Calculated properties

With BEEF-vdW, we obtain for Mg on the Zr site in zirconium monosulfide (P4/nmm) (12.5% Mg doping) an electronic DOS in a window of about ±0.4 eV centered on the Fermi energy of 0.548 states/eV per atom.